{"compound": "trigonal Au7Cu2PtCoO2", "space_group": "P3m1", "system": "wavelength: 633, thickness: 10", "method": "r2SCAN+rVV10", "ratio of the second-greatest to the greatest of the three principal plasma energies": 1, "reflectance at 633 nm [%]": 67, "plasmonic quality −ε1/ε2 at 633 nm": 1.07, "lightness L*": 78, "redness a*": 8, "yellowness b*": 8}
{"compound": "hexagonal Li-Sr-Mg compound LiSr2Mg3", "space_group": "P63/mmc", "method": "GGA-PBE", "volume [Å³ per atom]": 31.4}
{"compound": "monoclinic titanium tin oxide (TiSnO4)", "space_group": "P2/c", "system": "gap: HSE06, wavelength: 589, thickness: 500", "method": "r2SCAN with independent particles and HSE06's gap, where absorption reaches 1 per μm", "remark": "by direct transitions alone, 0.29 eV above the indirect gap", "photon energy at which absorption reaches 1 per μm [eV]": 4.65}
{"compound": "tetragonal Zr-Ga compound ZrGa3", "space_group": "I4/mmm", "method": "r2SCAN meta-GGA", "phonon-limited resistivity at 300 K along the best direction in r2SCAN [μΩ cm]": 13.50, "ratio of the highest to the lowest resistivity by direction in r2SCAN": 1.07, "phonon-limited resistivity at 77 K by Ziman's formula in r2SCAN [μΩ cm]": 2.28, "rise of the phonon-limited resistivity with temperature at 300 K in r2SCAN [% per K]": 0.358, "Drude lifetime of the electrons at 300 K in r2SCAN [fs]": 12.9, "plasma energy in r2SCAN [eV]": 5.25}
{"compound": "orthorhombic SiSeS", "space_group": "Pna21", "method": "r2SCAN+rVV10", "volume [Å³ per atom]": 23.5}
{"compound": "orthorhombic ZrRb4Te3Se", "space_group": "Pnma", "method": "r2SCAN meta-GGA", "density [g/cm³]": 3.71, "energy above competing phases [meV/atom]": -4, "cohesive energy [eV/atom]": 3.34}
{"compound": "Sr2LaN2", "space_group": "P-3m1", "method": "r2SCAN meta-GGA", "density [g/cm³]": 4.53, "energy above competing phases [meV/atom]": 4, "cohesive energy [eV/atom]": 4.43, "states at Fermi level [per eV per atom]": 0.17}
{"compound": "rhombohedral lithium cobalt tantalum selenide (LiCoTaSe4)", "space_group": "R3m", "method": "r2SCAN meta-GGA", "net moment [μB per atom]": 0.00}
{"compound": "cubic Ca3GeN", "space_group": "Pm-3m", "method": "r2SCAN+rVV10", "density [g/cm³]": 3.15, "energy above competing phases [meV/atom]": -4, "cohesive energy [eV/atom]": 4.00, "states at Fermi level [per eV per atom]": 0.59}
{"compound": "cubic potassium tungsten oxide (KW2O6)", "space_group": "Fm-3m", "method": "r2SCAN meta-GGA", "volume [Å³ per atom]": 12.8}
{"compound": "CsW4S8", "space_group": "P-1", "method": "r2SCAN+rVV10", "net moment [μB per atom]": 0.00}
{"compound": "rhombohedral lithium bismuth titanium oxide (LiBiTi2O6)", "space_group": "R3", "method": "HSE06 hybrid DFT", "static permittivity": 76.3}
{"compound": "trigonal Ga2S (gallium subsulfide)", "space_group": "P-3m1", "method": "r2SCAN+rVV10", "volume [Å³ per atom]": 18.4}
{"compound": "tetragonal Co2ThB2N", "space_group": "I4/mmm", "method": "phonons alone in r2SCAN, at 300 K", "mean free path of electrons at 300 K in r2SCAN [nm]": 6.1}
{"compound": "ZnBe2Br6", "space_group": "Pmm2", "method": "HSE06 hybrid DFT", "theoretical least direct gap [eV]": 4.74}
{"compound": "rhombohedral KNaNb2O6 (sodium potassium niobate)", "space_group": "R3", "system": "start: r²SCAN", "method": "GW (G₀W₀@r2SCAN)", "theoretical band gap [eV]": 4.07}
{"compound": "Hg3Ga2Te5Br2", "space_group": "P1", "method": "r2SCAN+rVV10", "energy of formation [eV per atom]": -0.38}
{"compound": "rhombohedral magnesium manganese bromide (MgMnBr6)", "space_group": "R3", "method": "r2SCAN+rVV10", "largest atomic moment [μB]": 3.16, "magnetisation [T]": 0.16, "lead of parallel spins over the best other order [meV per magnetic atom]": 2.8}
{"compound": "tetragonal thallium barium selenide (TlBaSe2)", "space_group": "I-42m", "method": "r2SCAN+rVV10", "net moment [μB per atom]": 0.00}
{"compound": "β-magnesium arsenide", "space_group": "P-3m1", "method": "r2SCAN+rVV10", "hole mass in the heaviest direction [mₑ]": 1.38, "holes' distance to the next band at their edge [eV]": 0.51, "electrons' least distance to the next band, among the states near their edge [eV]": 3.23, "holes' least distance to the next band, among the states near their edge [eV]": 0.42, "mean mass of the heavier carrier [mₑ]": 0.33}
{"compound": "hexagonal Na2ZrO6", "space_group": "P-62m", "method": "r2SCAN meta-GGA", "theoretical band gap [eV]": 2.42}
{"compound": "tetragonal beryllium palladium sulfide (Be2PdS3)", "space_group": "P-4m2", "method": "HSE06 hybrid DFT", "volume [Å³ per atom]": 15.8}
{"compound": "Ga3IrS3", "space_group": "Cm", "method": "HSE06 hybrid DFT", "theoretical least direct gap [eV]": 2.98}
{"compound": "hexagonal lithium strontium silver antimonide (LiSr2AgSb2)", "space_group": "P-6m2", "method": "r2SCAN+rVV10", "energy of formation [eV per atom]": -1.00}
{"compound": "orthorhombic Y-Zn-Al compound Y2Zn2Al", "space_group": "Immm", "method": "GGA-PBE", "energy of formation [eV per atom]": -0.39}
{"compound": "ZrO2", "space_group": "P-421m", "method": "r2SCAN meta-GGA", "energy of formation [eV per atom]": -3.67, "experimental value": "ZrO2 (monoclinic, P21/c): formation enthalpy -258.1 kcal/mol"}
{"compound": "BaCdC4", "space_group": "Fmmm", "method": "GGA-PBEsol", "density [g/cm³]": 4.79, "states at Fermi level [per eV per atom]": 0.43}
{"compound": "triclinic scandium aluminum oxide (ScAl3O6)", "space_group": "P1", "method": "PBEsol, of the electrons alone", "refractive index": 1.686, "birefringence": 0.072}
{"compound": "cubic TiBa2PoO6", "space_group": "Fm-3m", "method": "r2SCAN meta-GGA", "energy of formation [eV per atom]": -2.66}
{"compound": "cubic rubidium barium sulfide (RbBa3S4)", "space_group": "Pm-3m", "method": "r2SCAN meta-GGA", "volume [Å³ per atom]": 33.8}
{"compound": "B2 lithium aluminide", "method": "r2SCAN meta-GGA", "density [g/cm³]": 1.84, "energy above competing phases [meV/atom]": 108, "cohesive energy [eV/atom]": 2.67, "states at Fermi level [per eV per atom]": 0.23, "experimental value": "LiAl (δ, cubic, Fd-3m): density 1.725 g/cm³"}
{"compound": "rhombohedral protactinium telluride (PaTe)", "space_group": "R-3m", "method": "r2SCAN meta-GGA", "volume [Å³ per atom]": 30.1}